{"formula": "Co3PdGeSi3", "sg": "R3", "xc": "PW91", "remark": "doubtful: it includes the strain energy of another functional's geometry", "ΔH_f [eV atom⁻¹]": -0.3}
{"formula": "CoPt2Cu", "sg": "P-6m2", "xc": "EAM (force field)", "remark": "without LO-TO splitting", "highest optical phonon frequency at Γ [cm⁻¹]": 266}